Computed values

[PET-OMAD-S (machine-learned potential)] TaMoN2 [P321]: bulk modulus B0 = 310 GPa
[MACE-MPA-0 (machine-learned potential)] La2Zn2AsSbO2 [P4mm]: bulk modulus B0 = 69 GPa
[MACE-MPA-0 (machine-learned potential)] Ta2VMnCo2 [C2/m]: bulk modulus B0 = 198 GPa
[DFT (PBEsol)] Ca3Al4Zn2 [P-62m]: bulk modulus B0 = 54 GPa
[MACE-MPA-0 (machine-learned potential)] ordered Hf0.5Zr0.5Ag [P4mm] (remark: doubtful: it relaxed to a cell whose proportions differ from the given one's by over 8%): bulk modulus B0 = 103 GPa
[PET-OMat-S (machine-learned potential)] RbAgZnS2 [C2/c]: bulk modulus B0 = 39 GPa
[DFT (PBEsol)] RuIr7 [Fm-3m]: bulk modulus B0 = 384 GPa
[DFT (PBEsol)] ZrCoAl5 [P4/mmm]: bulk modulus B0 = 119 GPa
[hybrid DFT (HSE06)] Al4P3N [Pm-3m]: bulk modulus B0 = 133 GPa
[PET-OMat-S (machine-learned potential)] CaIn3 [Pm-3m]: bulk modulus B0 = 37 GPa
[PET-MAD-S 1.6 (machine-learned potential)] MoPtAl2 [P4/mmm] (remark: doubtful: it relaxed to a cell whose proportions differ from the given one's by over 8%): bulk modulus B0 = 181 GPa
[MACE-MPA-0 (machine-learned potential)] Sr2CuSi [Amm2]: bulk modulus B0 = 32 GPa
[hybrid DFT (HSE06)] Y2HfN3 [P-3m1]: bulk modulus B0 = 207 GPa
[PET-OMat-S (machine-learned potential)] MnPb2 [I4/mcm] (remark: not the ground state): bulk modulus B0 = 43 GPa
[DFT (PBEsol)] RbMgAuTe2 [Cmme]: bulk modulus B0 = 18 GPa
[PET-OMAD-S (machine-learned potential)] TaZnRhAl [F-43m]: bulk modulus B0 = 177 GPa
[DFT-LDA] KScTe2 [P63/mmc]: bulk modulus B0 = 37 GPa
[SevenNet-l3i5 (machine-learned potential)] Ta3Cu2 [I4/mmm]: bulk modulus B0 = 185 GPa
[DFT (PBEsol)] Na2LiInI4 [I4/mmm]: bulk modulus B0 = 18 GPa
[DFT (PBEsol)] Ti2VGe2Si4 [C222]: bulk modulus B0 = 154 GPa
[PET-OMat-S (machine-learned potential)] ordered Hf0.5Zr0.5Mn2 [F-43m]: bulk modulus B0 = 142 GPa
[DFT (PBEsol)] ordered SnS0.25Se0.5Te0.25 [P2/m]: bulk modulus B0 = 55 GPa
[DFT (PBEsol)] KVCl6 [F-43m]: bulk modulus B0 = 9 GPa
[DFT (PBEsol)] NbIrSn [F-43m]: bulk modulus B0 = 190 GPa